Computed values

PBE run on Pb₃CdSSe₃ (#160), +2% biaxial strain in the (0001) plane, other dimensions held finished: hole mass (harmonic mean over directions) = 0.244 m_e, energy relative to the unstrained cell = 7.656 meV/atom, mean in-plane stress, positive in tension = 2.109 GPa
r2SCAN run on BaZrO3 (I4/mcm) (remark: doubtful) finished: hole mass (harmonic mean over directions) = 1.385 m_e
PBEsol run on CaGa₂S₄ (#66), +1.5% uniaxial strain along [100], other dimensions held (remark: doubtful) finished: hole mass (harmonic mean over directions) = 0.724 m_e
LDA run on ordered SbOCl₀.₅Br₀.₅, 2D slab, +4.8% uniaxial strain in its plane, at right angles to a shortest lattice vector finished: hole mass (harmonic mean over directions) = 0.908 m_e
PBE run on Zn3S2Se (P3m1) finished: hole mass (harmonic mean over directions) = 0.324 m_e
MS2 run on BaCaZr2O6 (I-42m), on the lattice of SrCaZr2O6 finished: hole mass (harmonic mean over directions) = 1.304 m_e
PBE run on ScGa5N6 (Cm) (remark: doubtful) finished: hole mass (harmonic mean over directions) = 1.264 m_e
GFN1-xTB (tight binding) run on AlB₃N₄ (#44), at 3 GPa (remark: doubtful) finished: hole mass (harmonic mean over directions) = 1.314 m_e
r2SCAN run on α-AlH₃, -1% uniaxial strain along [0001] (remark: doubtful) finished: hole mass (harmonic mean over directions) = 1.525 m_e
GFN1-xTB (tight binding) run on Ge₃Si₁₁ (#44), +1.5% uniaxial strain along [100] finished: hole mass (harmonic mean over directions) = 0.282 m_e, energy relative to the unstrained cell = 1.769 meV/atom, uniaxial stress, positive in tension = 1.667 GPa
PBEsol run on MgHgZn2S4 (P3m1) finished: hole mass (harmonic mean over directions) = 0.422 m_e
rev-vdW-DF2 run on PbHgSe₂ (#160) finished: hole mass (harmonic mean over directions) = 0.158 m_e